At the DFT-PBEsol level, fluorite-type SnO2 shows a relative energy E_rel (reference: Pbcn structure) of 213.8 meV atom⁻¹.